Task: estimate the r²SCAN+SOC result for RhCu4Zn5 (space group P4/mmm).
Answer: density of states within about 0.2 eV of the Fermi energy 0.261 states/eV per atom

Task: estimate the r²SCAN-L result for Al4CuPdSc2 (space group Amm2).
Answer: density of states within about 0.2 eV of the Fermi energy 0.316 states/eV per atom

Task: estimate the PBEsol result for the (100) face of Al4Ti2Y (space group I4/mmm) (thickness t = 10.3 Å).
Answer: density of states within about 0.2 eV of the Fermi energy 1.095 states/eV per atom

Task: estimate the BLYP result for the (100) face of Ir2Ti2Ca (space group I4/mmm) (thickness t = 4.2 Å).
Answer: density of states within about 0.2 eV of the Fermi energy 1.164 states/eV per atom

Q: What does HSE06 give for a (010)-oriented film of AlNiCa (approximately 8 Å thick, indexed in the ordered unit cell, with Pt on the outermost Ni sites)?
A: The density of states within about 0.2 eV of the Fermi energy is 0.335 states/eV per atom.

Q: What does r²SCAN give for AlTa2C MAX phase (space group P63/mmc)?
A: The density of states within about 0.2 eV of the Fermi energy is 0.306 states/eV per atom.

Task: estimate the PBEsol result for Co2BaSi2 (space group I4/mmm).
Answer: density of states within about 0.2 eV of the Fermi energy 0.368 states/eV per atom, VRH shear modulus G 51.33 GPa, isotropic Young's modulus in the Voigt–Reuss–Hill (VRH) scheme 126.2 GPa, C11 164.1 GPa, C12 60.59 GPa and C13 54.26 GPa

Task: estimate the PBEsol result for Al2IrSc (space group Cmcm).
Answer: density of states within about 0.2 eV of the Fermi energy 0.573 states/eV per atom, VRH shear modulus G 49.21 GPa, isotropic Young's modulus in the Voigt–Reuss–Hill (VRH) scheme 130.4 GPa, Poisson's ratio from the Hill-averaged bulk and shear moduli 0.325, longitudinal wave speed cL in a polycrystal 5.168 km s⁻¹ and isotropic aggregate VS 2.630 km s⁻¹

Q: What does GAM give for the (110) face of Mo2WTa3 (space group P4/mmm) (thickness t = 4.5 Å)?
A: The density of states within about 0.2 eV of the Fermi energy is 1.319 states/eV per atom.

Q: What does mBEEF give for Mo5Ta3 (space group I4/mmm)?
A: The density of states within about 0.2 eV of the Fermi energy is 0.521 states/eV per atom.

Task: estimate the rev-vdW-DF2 result for Ta3Te2 (space group I4/mmm).
Answer: density of states within about 0.2 eV of the Fermi energy 0.499 states/eV per atom

Task: estimate the PBEsol result for the (110) face of W2TaTi (space group F-43m) (thickness t = 4.5 Å).
Answer: density of states within about 0.2 eV of the Fermi energy 1.374 states/eV per atom

Q: What does r²SCAN give for the (100) face of Au2Pd6Pt (space group C2/m) (thickness t = 4.2 Å)?
A: The density of states within about 0.2 eV of the Fermi energy is 2.066 states/eV per atom.

Task: estimate the GAM result for the (100) surface of Ag4TeO5 (space group I4/m) (12.4 Å film).
Answer: density of states within about 0.2 eV of the Fermi energy 0.497 states/eV per atom

Q: What does HSE06 give for the (10-10) face of Al3Ga2IrSc3 (space group P-62m) (thickness t = 11.5 Å)?
A: The density of states within about 0.2 eV of the Fermi energy is 0.347 states/eV per atom.

Task: estimate the PBEsol result for a (110)-oriented film of AuPtCaSr (around 8 angstroms thick, outermost gold swapped out for silver).
Answer: density of states within about 0.2 eV of the Fermi energy 0.431 states/eV per atom

Q: What does LDA give for a (10-11) film of AgCu2Sn4 (about 7 Å thick (on the ordered crystal's own axes), with In for the outermost Sn) (remark: doubtful)?
A: The density of states within about 0.2 eV of the Fermi energy is 0.526 states/eV per atom.

Task: estimate the WC result for the (10-10) surface of kotulskite (PdTe) (space group P63/mmc) (3.6 Å film).
Answer: density of states within about 0.2 eV of the Fermi energy 0.614 states/eV per atom

Q: What does mBEEF give for ScAgGa (space group P-62m)?
A: The density of states within about 0.2 eV of the Fermi energy is 0.355 states/eV per atom.

Q: What does rMS-RPBEl give for the (001) face of NiZrSi (space group I4/mmm) (thickness t = 12.9 Å)?
A: The density of states within about 0.2 eV of the Fermi energy is 0.606 states/eV per atom.

Q: What does BEEF-vdW give for ScBaAs (space group P4/nmm)?
A: The density of states within about 0.2 eV of the Fermi energy is 1.055 states/eV per atom.

Q: What does LDA give for the (001) surface of Ni3Si4 (space group C2/m) (13.5 Å film)?
A: The density of states within about 0.2 eV of the Fermi energy is 0.331 states/eV per atom.

Q: What does rev-vdW-DF2 give for a (010) film of Nb3Mo2Ru (about 14 Å thick ({110} on the underlying cubic axes)) (remark: doubtful)?
A: The density of states within about 0.2 eV of the Fermi energy is 0.722 states/eV per atom.

Task: estimate the r²SCAN result for the (110) face of GaInPd2 (space group P4/mmm) (thickness t = 4.3 Å).
Answer: density of states within about 0.2 eV of the Fermi energy 0.435 states/eV per atom

Q: What does N12 give for the (110) face of Zn3Cu2Ag (space group P4/mmm) (thickness t = 8.0 Å) (remark: doubtful)?
A: The density of states within about 0.2 eV of the Fermi energy is 0.405 states/eV per atom.

Q: What does PBEsol give for the (100) face of CuAg4 (space group I4/m) (thickness t = 9.5 Å) (remark: doubtful)?
A: The density of states within about 0.2 eV of the Fermi energy is 0.260 states/eV per atom.

Q: What does PBEsol give for the (010) face of Sc5S6 (space group C2/m) (thickness t = 16.3 Å)?
A: The density of states within about 0.2 eV of the Fermi energy is 0.442 states/eV per atom.

Q: What does HSE06 give for the (001) surface of PdHg (space group P213) (7.8 Å film)?
A: The density of states within about 0.2 eV of the Fermi energy is 0.276 states/eV per atom.

Q: What does optB88-vdW give for Al2W3Ti3 (space group R32)?
A: The density of states within about 0.2 eV of the Fermi energy is 1.131 states/eV per atom.

Q: What does PBEsol+D3(BJ) give for a (010)-oriented film of Ga2PSb (approximately 7 Å in thickness, {11-20}-oriented with respect to the parent hexagonal axes) (remark: doubtful)?
A: The density of states within about 0.2 eV of the Fermi energy is 0.378 states/eV per atom.

Q: What does r²SCAN+rVV10 give for the (010) face of FeMnB2 (space group Amm2) (thickness t = 4.3 Å)?
A: The density of states within about 0.2 eV of the Fermi energy is 0.336 states/eV per atom, the DOS spin polarization near EF is 27.96 % and the maximum spin magnetic moment on a single atom is 3.328 Bohr magnetons.

Q: What does PBEsol give for NiPt2Fe3 (space group C2/m)?
A: The density of states within about 0.2 eV of the Fermi energy is 0.683 states/eV per atom, the DOS spin polarization near EF is -47.92 %, the VRH shear modulus G is 92.39 GPa, the isotropic Young's modulus in the Voigt–Reuss–Hill (VRH) scheme is 243.8 GPa, the maximum spin magnetic moment on a single atom is 2.831 Bohr magnetons and the Poisson's ratio from the Hill-averaged bulk and shear moduli is 0.319.